DFT results

DFT (r2SCAN) predicts that Al3NiHf2(10-11) (space group No. 166) (remark: on the Hf side of (10−11)) has a r2SCAN activation energy for CO dissociation from the gas phase of 0.00 eV.

DFT (r2SCAN) predicts that MoTa4C4(001) (space group No. 87) (remark: on (001), with the saddle 1.36 eV below the gas) has a r2SCAN activation energy for CO dissociation from the gas phase of 0.00 eV.